DFT results

- gas-phase reaction HfCpCl3 + cyclo[NHSiH2NHSiH2] → Hf(cyclo[NSiH2NHSiH2])Cl3 + CpH, second reactant: a molecular model of a silazane ring of two Si; surface modeled: silicon nitride: transition-state theory with Eckart tunneling on PBE0-D3(BJ)//ωB97X-D3(BJ) (remark: not checked against measurements; a structure keeps a stray imaginary mode) base-10 logarithm of the limiting high-pressure rate constant k<sub>∞</sub> in cm³ molecule⁻¹ s⁻¹ at 100 °C -29.2, base-10 logarithm of the limiting high-pressure rate constant k<sub>∞</sub> in cm³ molecule⁻¹ s⁻¹ at 200 °C -26.4, base-10 logarithm of the limiting high-pressure rate constant k<sub>∞</sub> in cm³ molecule⁻¹ s⁻¹ at 300 °C -24.6, base-10 logarithm of the limiting high-pressure rate constant k<sub>∞</sub> in cm³ molecule⁻¹ s⁻¹ at 400 °C -23.2
- amorphous 3:1:2 indium-gallium-zinc oxide, Zn atom (bonded to 4 O; 3.20 Å from the defect) at an O vacancy holding one H (charge +1; as H on metal; the missing O was bonded to 2 In, 1 Ga and 1 Zn; nearest metals Zn at 2.0 Å, In at 2.1 Å, Ga at 2.3 Å, In at 2.5 Å and Zn at 3.2 Å): r2SCAN meta-GGA (remark: not checked against measurements; a learned potential made the glass; without the cell's charged background, about 0.2 eV higher per unit of positive charge; with the core hole its sign may differ) Zn 1s BE shift (initial state only) vs. mean Zn BE of the defect-free film -0.05 eV, initial-state Zn 1s core-level shift (CLS) from the same atom's binding energy in the pristine structure 0.15 eV
- InGaZnO<sub>4</sub> (IGZO) in P2/m, P substitutional on O (PO), Ga and Zn ordered in rows, charge +2, spin 1/2, on the O site with 2 Ga and 2 Zn at a mean 2.03 Å, about C1 symmetry, nucleus: Ga with 4 O at 1.85 to 2.18 Å and 1 P at 2.32 Å, 2.32 Å from the atom with the most spin: DD-PBE0 on HSE06 geometries (remark: this charge is never the stable one) C<sub>Q</sub>(⁶⁹Ga) 24.5 MHz, net unpaired spin inside the atomic Voronoi polyhedron 0.025 electrons
- reactant complex of the gas-phase protolysis Co(tmeda)Cl2 + CH3OH → Co(tmeda)(CH3O)Cl + HCl, quartet; tmeda: tetramethylethylenediamine: ωB97X-D3(BJ) entropy change from the isolated reactants at 298 K and 1 bar -161.5 J/(mol K), net charge of the first reactant fragment from Hirshfeld population analysis -0.07 e, excess of spin-up over spin-down electrons on the first reactant's atoms 2.97